Simulation summary

According to rev-vdW-DF2, Ga₂In₂STe₃ (P3m1) has a ΔEf of -0.36 eV per atom.

According to r2SCAN, SnCo₂Zr₂ (P4/mbm) has a ΔEf of -0.36 eV per atom.

According to MACE-MPA-0 (machine-learned potential), Sn₄FeSc₂Ge₂ (I4/mmm) has a ΔEf of -0.15 eV per atom.

According to MACE-MPA-0 (machine-learned potential), TiZr₄C₂Se (P-6m2) has a ΔEf of -0.76 eV per atom.

At the PET-OMat-S (machine-learned potential) level, Ta₈Sb (I4/mmm) shows a ΔEf of -0.01 eV per atom.

At the LDA level, KCN5O2 (Cc) (remark: doubtful: it includes the strain energy of another functional's geometry) shows a ΔEf of -0.55 eV per atom.

According to vdW-DF2, Cr₄GdC₄ (I4/m) (remark: doubtful: it includes the strain energy of another functional's geometry) has a ΔEf of -0.20 eV per atom.

According to r2SCAN, La2MnPt3As4 (P-4m2) (spins ferromagnetic) has a ΔEf of -1.02 eV per atom.

According to PET-OMat-S (machine-learned potential), Co₇Ni₃ (C2/m) has a ΔEf of 0.00 eV per atom.

According to OFR2, TiSeO5 (C2/c) (remark: doubtful: it includes the strain energy of another functional's geometry) has a ΔEf of -1.61 eV per atom.

At the SCAN level, Al₄Ni₂CoIr (I4mm) (remark: doubtful: it includes the strain energy of another functional's geometry) shows a ΔEf of -0.83 eV per atom.

According to PET-OMat-S (machine-learned potential), Ni₃Co₃V₂ (Pmmm) has a ΔEf of -0.19 eV per atom.

According to PBEsol+D3, Mg₄BC (P-3m1) (P-3m1 order with 0% unlike pairs) (remark: doubtful: it includes the strain energy of another functional's geometry) has a ΔEf of 0.26 eV per atom.

According to r2SCAN+D3(BJ), ordered NbSe₀.₇₅S₁.₂₅ (P3m1) has a ΔEf of -1.14 eV per atom.

At the MACE-MPA-0 (machine-learned potential) level, CuNb2Se6 (C2/m) (remark: doubtful: it includes the strain energy of another functional's geometry) shows a ΔEf of -0.60 eV per atom.

According to vdW-DF-cx, GaNa₃Te₄ (I-42m) (remark: doubtful: it includes the strain energy of another functional's geometry) has a ΔEf of -0.39 eV per atom.

Experiment gives ZrS2O8 (Pnma) a formation enthalpy of -2217.1 kJ/mol (298 K). At the r2SCAN+rVV10 level, ZrS₂O₈ (C2/m) shows a ΔEf of -2.01 eV per atom.

According to MACE-MPA-0 (machine-learned potential), ZnCdGeO₄ (P2/m) has a ΔEf of -1.52 eV per atom.

According to optB86b-vdW, BiHgNaCs (R3m) (remark: doubtful: it includes the strain energy of another functional's geometry) has a ΔEf of -0.27 eV per atom.

According to AM05, Pd₄ScCa₂Ge₃ (P-4m2) (remark: doubtful: it includes the strain energy of another functional's geometry) has a ΔEf of -0.76 eV per atom.

At the PBEsol level, SrKGeO₃F (P-6m2) shows a ΔEf of -2.21 eV per atom.

At the r2SCAN level, HfTiV2Ge2 (Cmmm) shows a ΔEf of -0.65 eV per atom.

At the HSE06 level, Zr2Ni3 (Cmce) shows a ΔEf of -0.32 eV per atom.

According to rSCAN, C₂H₁₀N₂OSe₃W (P2₁/c) (remark: doubtful: it includes the strain energy of another functional's geometry) has a ΔEf of -0.45 eV per atom.